Computed values

Br1 Fr6 I1 O2 (P-6m2, #187) by r²SCAN => electron effective mass m* 0.28 m_e
Cd4 Mg1 S2 Se3 (R3m, #160) by HSE06 => electron effective mass m* 0.15 m_e
Ag1 Br8 Cu1 Ga2 (C2, #5) by r²SCAN+D4 => electron effective mass m* 0.42 m_e
Al4BAs5 (R3m) by optB88-vdW => electron effective mass m* 0.08 m_e
Fr2 I6 K1 Y1 (Fm-3m, #225) by MS1 (remark: doubtful) => electron effective mass m* 1.32 m_e
Li5 P1 Te1 (P4/mmm, #123) by HSE06 => electron effective mass m* 0.40 m_e
Ca2Al2Se5 (Ima2) by GGA-PBEsol => electron effective mass m* 0.42 m_e
Ca1 O6 Ta2 (C2/m, #12) by GGA-PBEsol => electron effective mass m* 1.18 m_e
Al1 As2 Ga3 Sb2 (Fmm2, #42) by HSE06 (remark: doubtful) => electron effective mass m* 0.14 m_e
Cs2 Mg2 Sn1 Te4 (C2/m, #12) by HSE06 => electron effective mass m* 0.43 m_e
Ge3 Si6 Sn1 (I-4m2, #119) by MGGAC => electron effective mass m* 0.28 m_e
Br1 I2 Mg3 P1 (Pm, #6) by GGA-PBEsol => electron effective mass m* 0.25 m_e
Br2 Cl1 Rb3 (P-3m1, #164) by TM => electron effective mass m* 0.40 m_e
Al1 Li2 O4 Rh1 (P2/m, #10) by r²SCAN+D3(BJ)-ATM => electron effective mass m* 1.07 m_e
Ga2 S5 (C2/m, #12) by r²SCAN+D3(BJ) => electron effective mass m* 0.35 m_e
Mo2 S2 Se4 W1 (Cm, #8) by rVV10 (remark: doubtful) => electron effective mass m* 0.68 m_e
Cu3 Fr1 S2 (P-3m1, #164) by TM => electron effective mass m* 0.44 m_e
Cd2 Hg1 Se4 Zn1 (Pmm2, #25) by rMS-RPBEl => electron effective mass m* 0.05 m_e
Ag2 Be1 S4 Si1 (I-42m, #121) by GGA-PBEsol => electron effective mass m* 0.25 m_e
Cd2 Hg1 S2 Se1 (Imm2, #44) by PBEsol+U (remark: doubtful: the gap is so narrow that the bands may be inverted) => electron effective mass m* 0.03 m_e
Bi1 Ca1 O6 Sb1 Ti1 (R3, #146) by PBEsol+U => electron effective mass m* 1.21 m_e
Ti4Pt4SnSi3 (I-42m) by GGA-PBEsol (remark: doubtful) => electron effective mass m* 0.56 m_e
Zn6SSeTe4 (P3m1) by r²SCAN => electron effective mass m* 0.16 m_e
Cd2 Cl6 Mg1 (C2/m, #12) by TASK => electron effective mass m* 0.63 m_e
Rb2Cu2HfS4 (C222) by r²SCAN => electron effective mass m* 0.56 m_e
BeHgZn2S4 (R3m) by r²SCAN+D3(BJ)+SOC => electron effective mass m* 0.20 m_e
K1 Li1 Mg1 O2 (C2/m, #12) by GGA-PBEsol => electron effective mass m* 0.43 m_e
Al1 N1 O1 Zn1 (Pca21, #29) by GGA-PBEsol => electron effective mass m* 0.28 m_e
F6 Mg1 Tl2 Zn1 (Fm-3m, #225) by HSE06 => electron effective mass m* 0.46 m_e
Ba1 O6 S2 (R3, #146) by PBEsol+D3(BJ) (remark: doubtful) => electron effective mass m* 1.19 m_e
Al5As3Sb2 (Imm2) by GGA-PBEsol => electron effective mass m* 0.33 m_e
Mg3 S2 Te1 (Cmc21, #36) by GGA-PBEsol => electron effective mass m* 0.21 m_e